monoclinic La<sub>5</sub>B<sub>2</sub> (C2/c) (no spin) was studied in r²SCAN, where its E<sub>form</sub> equals 0.0 eV per atom.
orthorhombic NaSn<sub>3</sub>P<sub>3</sub> (Pmc2<sub>1</sub>) was studied in r²SCAN, where its E<sub>form</sub> equals -0.2 eV per atom.
Within r²SCAN+rVV10, cubic perovskite CsHgF<sub>3</sub> (Pm-3m) is found to have an E<sub>form</sub> of -2.3 eV per atom.
Within r²SCAN, trigonal PbAs<sub>2</sub>O<sub>6</sub> (P-31m) is found to have an E<sub>form</sub> of -1.4 eV per atom.
Within r²SCAN+rVV10, monoclinic Dy<sub>5</sub>Se<sub>7</sub> (C2/m) is found to have an E<sub>form</sub> of -2.2 eV per atom.
Within r²SCAN0, tetragonal calcium peroxide (I4/mmm) is found to have an E<sub>form</sub> of -2.1 eV per atom. Experimentally, CaO2 (I4/mmm) has a formation enthalpy of -157.5 kcal/mol (CaC2 type, 298 K).
Within r²SCAN, tetragonal SmTiGe (P4/nmm) is found to have an E<sub>form</sub> of -0.8 eV per atom.
tetragonal Cs<sub>2</sub>NbSeBr<sub>5</sub> (I4mm) was studied in HSE06+D3, where its E<sub>form</sub> equals -1.4 eV per atom.
tetragonal Si<sub>2</sub>BP (I-42d) was studied in HSEsol, where its E<sub>form</sub> equals -0.2 eV per atom.
Within r²SCAN, rhombohedral V<sub>48</sub>ON<sub>30</sub> (R-3) (no spin) is found to have an E<sub>form</sub> of -1.1 eV per atom.
triclinic MnSn<sub>8</sub>Ge<sub>15</sub>O<sub>48</sub> (P1) was studied in r²SCAN, where its E<sub>form</sub> equals -1.7 eV per atom.
Within r²SCAN, orthorhombic ZrTiSi<sub>2</sub> (Pmn2<sub>1</sub>) is found to have an E<sub>form</sub> of -0.9 eV per atom.